Crystal  Symmetry  System  Functional  Remark  Result
rhombohedral Co3Hf2Mn  R-3m  (0001) plane strained biaxially by -1.5%  GGA-PBEsol  -  density of states within about 0.2 eV of the Fermi level 1.148 states/eV per atom; spin polarisation near the Fermi level 5.64 %; largest spin moment on one atom 1.709 μB; orbital moment of the most magnetic element -0.001 μB; energy relative to the unstrained cell 6.627 meV/atom; mean in-plane stress, positive in tension -5.385 GPa
trigonal Cu2NbNi2Ti  P-3m1  -  v2-sregTM  -  density of states within about 0.2 eV of the Fermi level 0.980 states/eV per atom
tetragonal Pd2PtTl  P4/mmm  ε_biax = +1.6% in the (001) plane, all other strains zero  GGA-PBEsol  -  density of states within about 0.2 eV of the Fermi level 0.892 states/eV per atom; mean Fermi velocity 3.268 10⁵ m/s; energy relative to the unstrained cell 7.923 meV/atom; mean in-plane stress, positive in tension 5.486 GPa
rhombohedral CGd2  R-3m  -  GGA-PBEsol  -  density of states within about 0.2 eV of the Fermi level 0.680 states/eV per atom; mean Fermi velocity 2.829 10⁵ m/s; spin polarisation near the Fermi level 1.89 %; shear modulus (Hill average) 24.23 GPa; Young's modulus (Hill average) 62.85 GPa; elastic constant C11 132.0 GPa
tetragonal B2Ni3  P4/mbm  pressurized to 6 GPa  r²SCAN  -  density of states within about 0.2 eV of the Fermi level 0.596 states/eV per atom
orthorhombic AlIn2NSb2  F222  -  r²SCAN  -  density of states within about 0.2 eV of the Fermi level 0.421 states/eV per atom
tetragonal LuMg5  P4/mmm  -  rSCAN  -  density of states within about 0.2 eV of the Fermi level 0.411 states/eV per atom
monoclinic C3Ge7  Cm  cell parameters taken from Si7C3  r²SCAN  doubtful  density of states within about 0.2 eV of the Fermi level 0.108 states/eV per atom
La2Dy2Ge2O  I4/mmm  -  r²SCAN  -  density of states within about 0.2 eV of the Fermi level 1.124 states/eV per atom; spin polarisation near the Fermi level -45.98 %; largest spin moment on one atom 4.603 μB
orthorhombic PdSe2  Pnnm  cell parameters taken from NiSe2  optB88-vdW  -  density of states within about 0.2 eV of the Fermi level 0.545 states/eV per atom
orthorhombic AuNi2Pt2Sc  Imm2  (001) plane strained biaxially by +2.4%  GGA-PBEsol  -  density of states within about 0.2 eV of the Fermi level 0.861 states/eV per atom; mean in-plane stress, positive in tension 6.287 GPa
cubic NNiV3  Pm-3m  -  r²SCAN  doubtful: a missing or small moment may come from starting with too little spin, or none  density of states within about 0.2 eV of the Fermi level 0.881 states/eV per atom; shear modulus (Hill average) 92.07 GPa; Young's modulus (Hill average) 245.7 GPa; elastic constant C11 417.1 GPa; elastic constant C12 162.1 GPa; elastic constant C44 73.87 GPa
tetragonal AgCu2Pd  P4/mmm  -  r²SCAN  -  density of states within about 0.2 eV of the Fermi level 0.268 states/eV per atom; mean Fermi velocity 8.772 10⁵ m/s; shear modulus (Hill average) 44.88 GPa; Young's modulus (Hill average) 122.5 GPa; elastic constant C11 209.3 GPa; elastic constant C12 106.4 GPa
hexagonal ScV2  P6/mmm  -  AM05  -  density of states within about 0.2 eV of the Fermi level 1.063 states/eV per atom; mean Fermi velocity 2.637 10⁵ m/s
tetragonal AuNiSi2Zr  I-4m2  cell parameters taken from ZrNiCuSi2  r²SCAN+rVV10  -  density of states within about 0.2 eV of the Fermi level 0.312 states/eV per atom
tetragonal PuSe2  P4/nmm  -  optB86b-vdW  -  density of states within about 0.2 eV of the Fermi level 1.985 states/eV per atom; spin polarisation near the Fermi level 92.39 %; largest spin moment on one atom 5.018 μB
MoRuCo  Amm2  +0.5% biaxial strain in the (001) plane  LDA  -  density of states within about 0.2 eV of the Fermi level 1.030 states/eV per atom
orthorhombic CSi3Sn4  Amm2  (001) plane strained biaxially by +1%  OFR2  -  density of states within about 0.2 eV of the Fermi level 0.106 states/eV per atom
monoclinic HfNi2PdSi4  Pm  uniaxial [001] strain of -1.2%  mBEEF  -  density of states within about 0.2 eV of the Fermi level 0.395 states/eV per atom
beta-BW  -  under uniaxial strain of +1.6% in the [010] direction, other dimensions fixed  GGA-PBEsol  -  density of states within about 0.2 eV of the Fermi level 0.418 states/eV per atom; mean Fermi velocity 6.442 10⁵ m/s; energy relative to the unstrained cell 4.252 meV/atom; uniaxial stress, positive in tension 8.053 GPa
monoclinic Ni3S  C2/m  sheared by +3.6% between the [010] and [100] axes  r²SCAN  -  density of states within about 0.2 eV of the Fermi level 0.923 states/eV per atom; energy relative to the unstrained cell 2.597 meV/atom; shear stress 1.965 GPa
tetragonal C2FeLu  P4/nmm  -  rVV10  -  density of states within about 0.2 eV of the Fermi level 0.471 states/eV per atom; spin polarisation near the Fermi level -50.21 %; largest spin moment on one atom 1.029 μB; magnetocrystalline anisotropy (positive for an easy axis) 0.005 meV/atom; magnetocrystalline anisotropy per volume (positive for an easy axis) 0.065 MJ/m³; orbital moment of the most magnetic element 0.028 μB
tetragonal NiRhTi4  P4/mmm  (001) plane strained biaxially by -3%  HSE  doubtful: the average over energy may be far from the value at the Fermi level itself, and can even change the other way  density of states within about 0.2 eV of the Fermi level 0.452 states/eV per atom
rhombohedral N2NbRuZr  R3m  -  TM  -  density of states within about 0.2 eV of the Fermi level 0.550 states/eV per atom
trigonal AgIn2NiPd2  P3m1  (11-20) plane strained biaxially by +2%  GGA-PBEsol  -  density of states within about 0.2 eV of the Fermi level 0.457 states/eV per atom; energy relative to the unstrained cell 8.144 meV/atom; mean in-plane stress, positive in tension 3.837 GPa
rhombohedral Al2NiRu4Ti  R-3m  -  r²SCAN  -  density of states within about 0.2 eV of the Fermi level 0.599 states/eV per atom
tetragonal Fe4Mn5Ru  P4/mmm  -  LDA  -  density of states within about 0.2 eV of the Fermi level 1.196 states/eV per atom; spin polarisation near the Fermi level 50.14 %; largest spin moment on one atom 1.937 μB
cubic Cr6GaP  Pm-3  -  r²SCAN  -  density of states within about 0.2 eV of the Fermi level 0.626 states/eV per atom; shear modulus (Hill average) 151.8 GPa; Young's modulus (Hill average) 380.4 GPa; elastic constant C11 486.1 GPa; elastic constant C12 141.7 GPa; elastic constant C44 139.5 GPa
tetragonal CoGe2  P42/mnm  -  HSE  -  density of states within about 0.2 eV of the Fermi level 0.283 states/eV per atom
tetragonal AsCoZr  P4/nmm  cell parameters taken from ZrIrAs  HSE  -  density of states within about 0.2 eV of the Fermi level 0.527 states/eV per atom
orthorhombic CCr4Cu2N  Pmm2  uniaxial [001] strain of +1.5%  vdW-DF-C09  -  density of states within about 0.2 eV of the Fermi level 0.779 states/eV per atom; largest spin moment on one atom 0.001 μB
rhombohedral IrNi2Si4  R-3m  -  SCAN+rVV10  -  density of states within about 0.2 eV of the Fermi level 0.283 states/eV per atom